Simulation summary

| Formula | Space group | Case | Method | Result |
|---|---|---|---|---|
| Al₄NSb₃ | I-42m | under uniaxial strain of +4.5% in the [110] direction, other dimensions fixed | r2SCAN meta-GGA | E(ε) − E(0) 18.71 meV per atom; applied uniaxial stress (σ > 0 for tension) 5.556 GPa |
| wolframite-type InVO4 | P2/c | +1.5% biaxial strain in the (001) plane | r²SCAN+rVV10 | E(ε) − E(0) 4.264 meV per atom; mean in-plane normal stress in the tension-positive convention 4.106 GPa |
| Pd3Ag | Pm-3m | -1.5% biaxial strain in the (001) plane | MACE-MPA-0 (machine-learned potential) | E(ε) − E(0) 2.794 meV per atom; mean in-plane normal stress in the tension-positive convention -1.959 GPa |
| CaAg3Ga2 | Cmmm | +2% biaxial strain in the (001) plane, other dimensions held | MACE-MPA-0 (machine-learned potential) | E(ε) − E(0) 6.003 meV per atom; mean in-plane normal stress in the tension-positive convention 2.237 GPa |